BeSe (P4/nmm), +1% uniaxial strain along [100], other dimensions held by HSE06+D3 => minimum optical phonon frequency ω_min at the Γ point (imaginary modes negative) 135.6 cm^-1